Simulation summary

PBEsol at r²SCAN's lattice gives a hydrogen interstitial defect neighboring tantalum replacing hafnium (H_i–Ta_Hf) in monoclinic hafnium(IV) oxide (space group P21/c, monoclinic) (charge 0, C1 symmetry, local vibrational mode: the 2nd highest of 3) a harmonic wavenumber of 1230 cm-1.
rev-vdW-DF2 gives the band of the antisymmetric Hf-N stretch of N bonded to two C and Hf (mixed with the rock of CH3 bonded to N; skeletal bend at N bonded to two C and Hf; one mode per cell) at the reacting site after the step O-H* + Hf(NEtMe)4 → O-Hf(NEtMe)3* + HNEtMe on Ge(100)-(2×1), with one OH and one H on each dimer, and every OH on the same side of the row (1.3 nm² cell) (remark: the product may have lower forms) a harmonic wavenumber of 499 cm-1.
PBEsol predicts that the band of the O-H stretch of weakly hydrogen-bonded OH bonded to Si (the higher in wavenumber of 2 such; 2 modes per cell) at the reacting site after the step O-H* + HfBr4 → O-HfBr3* + HBr on α-cristobalite SiO2(101) with 4.9 single silanols per nm² (1.6 nm² cell) (remark: such values missed their lab check in r2SCAN+rVV10; the product may have lower forms) has a harmonic wavenumber (intensity-weighted mean) of 3579 cm-1.
r²SCAN+rVV10 predicts that the band of the rock of CH3 bonded to Si (mixed with the antisymmetric Si-C stretch of CH3 bonded to Si; the 3rd highest in wavenumber of 3 such; 3 modes per cell) at the reacting site after the step Si-H* + SiMe3(NMe2) → Si-SiMe3* + HNMe2 on H/Si(100)-(2×1) at 1 ML coverage (one H on each dimerized Si) (1.2 nm² surface cell) (remark: the product may have lower forms) has a harmonic wavenumber (intensity-weighted mean) of 689 cm-1 and a harmonic wavenumber with D in place of H of 542 cm-1.
r²SCAN+rVV10 predicts that the band of the rock of NH2 bonded to Si (7 modes per cell) at the reacting site before the step N-H* + MoCl5 → N-MoCl4* + HCl on β-Si3N4(0001) with 6.0 NH2 and 6.0 NH per nm² (1.5 nm² cell) (remark: such values missed their lab check in r2SCAN+rVV10) has a harmonic wavenumber (intensity-weighted mean) of 865 cm-1 and a harmonic wavenumber with D in place of H of 667 cm-1.
r²SCAN+rVV10 predicts that the band of the Al-N stretch of NH2 bonded to Al (mixed with the motion of the slab's own bonds; 2 modes per cell) at the reacting site before the step N-H* + Hf(NEtMe)4 → N-Hf(NEtMe)3* + HNEtMe on AlN(10-10) with NH2 and H coadsorbed one per site on all first-layer Al and N atoms respectively (0.9 nm² surface cell) has a harmonic wavenumber (intensity-weighted mean) of 716 cm-1 and a harmonic wavenumber with D in place of H of 689 cm-1.
r²SCAN predicts that a lithium interstitial defect neighboring lithium replacing gallium (Li_i–Li_Ga) in wurtzite gallium mononitride (charge -1, Cs symmetry, local vibrational mode: the 3rd highest of 9 found about its light atoms, mostly of atoms other than the defect's Li and Li, in a phonon gap) (remark: its lab check passed, but had no case like this; further local modes may be missing) has a harmonic wavenumber of 517 cm-1 and a harmonic wavenumber (⁶Li in place of ⁷Li at both of the defect's Li) of 518 cm-1.
PBEsol gives the band of the antisymmetric Mo-O stretch of O bonded to Mo (one mode per cell) at the reacting site after the step O-H* + MoO2Cl2 → O-MoO2Cl* + HCl on hydroxylated MgO(111), with 13.1 bridging OH per nm² (0.9 nm² surface cell) (remark: such values missed their lab check in r2SCAN+rVV10; the product may have lower forms) a harmonic wavenumber of 933 cm-1.
PBEsol at r²SCAN's lattice predicts that a hydrogen interstitial defect (H_i) in alpha-aluminum(III) oxide (charge +1, C1 symmetry, local vibrational mode: the 3rd highest of 3, a bend or wag of H across its bond to O) has a harmonic wavenumber of 975 cm-1.
ωB97X-D3(BJ) gives gaseous SbOBr2⁻ (singlet, anion of: dibromooxoantimony) a harmonic wavenumber (mode 1 of 6 in ascending order) of 66 cm-1, a harmonic wavenumber (mode 2 of 6 in ascending order) of 148 cm-1, a harmonic wavenumber (mode 3 of 6 in ascending order) of 167 cm-1, a harmonic wavenumber (mode 4 of 6 in ascending order) of 212 cm-1, a harmonic wavenumber (mode 5 of 6 in ascending order) of 227 cm-1 and a harmonic wavenumber (mode 6 of 6 in ascending order) of 867 cm-1.
ωB97X-D3(BJ) gives gaseous SiHBr⁻ (doublet, anion of: bromosilylene) a harmonic wavenumber (mode 1 of 3 in ascending order) of 300 cm-1, a harmonic wavenumber (mode 2 of 3 in ascending order) of 716 cm-1 and a harmonic wavenumber (mode 3 of 3 in ascending order) of 1940 cm-1.
r²SCAN gives nitrogen replacing oxygen (N_O) in cubic yttrium sesquioxide (charge -1, C1 symmetry, local vibrational mode: the only one) (remark: its lab check passed, but had no case like this) a harmonic wavenumber of 657 cm-1 and a harmonic wavenumber (¹⁵N in place of ¹⁴N at the defect's N) of 642 cm-1.